| Compound | Space group | Method | Result |
|---|---|---|---|
| MgW2MoN6 (magnesium tungsten molybdenum nitride) | P6_3/mmc, #194 | r2SCAN meta-GGA | volume 9.6 Å³ per atom |
| Fe3GaO6 | P-1 | HSE06 hybrid DFT | calculated least direct gap 3.59 eV; density 5.06 g/cm³; energy above competing phases 19 meV/atom |